Computed values

When mercury tungsten iodide (HgWI6) (P-1, No. 2) is calculated with HSE06+D3, the volume is 34.2 Å³/atom.

We ran HSE06 on calcium vanadium oxide (Ca4VO5) (C2/m, No. 12) and found that its calculated least direct gap is 3.25 eV.